First-principles data

a free-standing (010) film of 6 cation layers cut from polar orthorhombic (Pmn21) HfO2, indexed on a 3.4 × 5.1 × 3.8 Å cell, with 1 H2O taken up on each face per 26 Å² cell; r2SCAN+rVV10 (remark: not checked against measurements); layer-averaged bond length for cation layer 1 (layer 1 outermost, both faces averaged) 2.133 Å; layer-averaged bond length for cation layer 2 (layer 1 outermost, both faces averaged) 2.118 Å; layer-averaged bond length for cation layer 3 (layer 1 outermost, both faces averaged) 2.127 Å